Calculated properties

crystal	space group	case	method	result
monoclinic AlN₄Sc₃	#12	(001)-plane biaxial strain: +1.5%	LAK	calculated smallest direct gap 1.835 eV
In3B2AsSb4	R3m	-	PET-MAD-S 1.6 (machine-learned potential)	lowest optical phonon at the zone centre (negative if imaginary) 26.15 cm⁻¹